First-principles data

| compound | symmetry | system | functional | remark | result |
|---|---|---|---|---|---|
| HfO2 (amorphous, 6.7 surface OH per nm²) | - | Si atom (bonded to 3 C and Cl) of intact adsorbed SiMe3Cl, θ = 0.84 nm⁻² | r²SCAN+rVV10 | one small patch, and a learned potential made the glass | shortest bond length Si-C 1.85 Å; longest bond length Si-C 1.86 Å; bond length Si-Cl 2.12 Å; height above the adsorbate-free surface's top heavy atom 0.4 Å |
| F-43m GaAs host with germanium incorporated at 1.56% of the gallium lattice positions (3.4×10²⁰ cm⁻³) | - | neutral dopants in a periodic supercell, undoped r2SCAN lattice parameters, without SOC | r2SCAN meta-GGA | not checked against measurements | shift of the valence band edge on doping (aligned at the host's cores) -0.021 eV; spectral weight kept by the valence band edge 100 %; share of the valence band edge on Ge 0.2 %; shift of the conduction band edge on doping (aligned at the host's cores) -0.137 eV; spectral weight kept by the conduction band edge 72 %; share of the conduction band edge on Ge 7.7 % |
| aqueous cleavage of the Ge-S bond of Ge(OH)3-SGeH3 (a cluster model of sulfur-passivated germanium) by H3PO4 | - | plus 3 explicit H2O, etchant conc. 1 M, proceeding associatively on a path other than the lowest found | PBE0-D3(BJ)/SMD//B3LYP-D4 | this method missed its lab check | Gibbs energy barrier at 25 °C (largest rise from the reactants or any minimum reached first) 73.7 kJ/mol |
| CuAl2 | I4/mcm | free-standing wire, 0.65 nm across and running along [001],, Al7Cu4 per period, 11 atoms in total | r2SCAN meta-GGA | partly reconstructed from the ideal cut | density of states at the Fermi level 0.387 states/(eV atom) |
| a-In-Ga-Zn-O (In:Ga:Zn = 1:1:2) containing an Cl_i defect | - | at a site where it rests at charge -1 as a chloride ion, with Cl bonded to In at 2.59 Å, Zn at 2.71 Å, In at 2.90 Å, Fermi level at the conduction band minimum, against ½Cl2 | r2SCAN meta-GGA | a learned potential made the glass; not checked against measurements; one site in one model | formation energy (charge -1) -1.39 eV |
| one V atom on a free-standing octahedral (1T) HfS2 monolayer missing one S atom from the upper face and a nearest S atom from the lower face | - | adsorption configuration, supercell of 46 atoms excluding the adatom | r²SCAN+rVV10 | the spin state depends on the k-mesh | highest filled level relative to the vacuum (on the atom's side) -4.91 eV; lowest empty level relative to the vacuum (on the atom's side) -4.76 eV |
| Al2O3 with an amorphous structure | - | one Ar atom, solute at rest in its lowest-energy site in one amorphous cell, centred 2.48 Å from the nearest atom of the solute-free host, minimum solute–host separation r(Ar–O) = 2.66 Å | r²SCAN+rVV10 | a learned potential made the glass; bonds of the glass change; counted from a lower form of the glass | Bader charge of Ar -0.05 e; largest displacement of an atom of the glass 1.36 Å; strain energy of the glass 0.26 eV |
| glassy InGaZnO4 | - | O atom (neighbours Zn at 1.95 Å (which has 5 O), Zn at 2.00 Å (4 O), In at 2.05 Å (6 O); 3.69 Å from the defect) at an O vacancy holding one H (charge -1; as H on metal; the missing O was bonded to 1 In and 2 Zn; nearest metals Zn at 1.9 Å, In at 2.2 Å, Zn at 2.4 Å, Ga at 3.0 Å and Zn at 3.5 Å) | HSE06 on r²SCAN geometries | such values missed their lab check; a learned potential made the glass; metals trap two of the electrons, and in HSE06 such forms are almost never as stable as charge +1 | quadrupole coupling C_Q of ¹⁷O 4.67 MHz; field-gradient asymmetry η 0.46 |
| clean (100) facet of TiN | - | ordered monolayer of the phosphonic acid C4H11O3P (R-PO(OH)2 → RPO3H* + ½ H2, R = butyl), 2-molecule cell, 4.48 molecules/nm² | BEEF-vdW on rev-vdW-DF2 geometries | not checked against measurements | reaction energy per molecule (from the uncoated surface and the gas, negative if favourable) -2.83 eV; work function of the uncoated surface 3.14 eV |
| amorphous Ga-Zn oxide (Ga:Zn = 1:1) | - | O atom (bonded to 1 Ga and 2 Zn; to 2 Ga and 1 Zn without the defect; 1.51 Å from the defect) at interstitial H (charge -1; as a hydroxyl; nearest metals Ga at 2.2 Å, Ga at 2.4 Å, Zn at 2.4 Å, Zn at 2.6 Å and Zn at 2.7 Å) | r2SCAN meta-GGA | such values missed their lab check; a learned potential made the glass; metals trap two of the electrons, and in HSE06 such forms are almost never as stable as charge +1; includes a lasting rearrangement of the glass | quadrupole coupling C_Q of ¹⁷O -2.94 MHz; field-gradient asymmetry η 0.83 |
| Ge(100)-(2×1):H with one H per dimer atom | - | etch step (*Ge)2(*GeH)GeF + HF(g) + NH3(g) → (*Ge)(*GeH)GeF2 + *GeH + NH3(g) (HF breaking the Ge-Ge back bond, with NH3 as the proton's relay), cell area 1.28 nm² | RPBE//r²SCAN+rVV10 | r2SCAN+rVV10 missed its lab check on barriers; a higher saddle may lie on the way; the saddle covers only a later part of the step | activation barrier (from the adsorbed state) 1.51 eV; transition-state energy (relative to the separated reactants) 1.14 eV |
| bimolecular gas-phase exchange MoI4 + Al(CH3)3 → Mo(CH3)I3 + Al(CH3)2I | - | - | ωB97X-D3(BJ) | - | reaction entropy at 298 K and 1 bar 23.0 J/(mol K); zero-point contribution to the reaction enthalpy 1.4 kJ/mol |